Computed values

Crystal, Symmetry, Case, Functional, Remark, Result, experimental value
orthorhombic ordered GaP₀.₅Sb₀.₅, "Pmn2₁, No. 31", "(110) facet, 10.7 Å thick layer", MS2, -, electron affinity 3.96 eV, -
δ-GaSe, "P6₃mc, No. 186", "2D sheet, 4-layer slab", SCAN, doubtful, electron affinity 3.99 eV, GaSe (phase not stated): electron affinity 3.35 eV
YSc2AlN4, P2/m, "neutral N vacancy (next to 1 Al, 3 Sc and 2 Y), 32-atom cell", r²SCAN, -, calculated widest gap near the Fermi level 0.575 eV; calculated gap between filled and empty levels 0.000 eV, -
2H-AlN, -, "(101̄0) facet, 5.4 Å thick layer", GGA-PBEsol, doubtful: it includes the strain energy of another functional's geometry, surface energy 2.15 J/m², -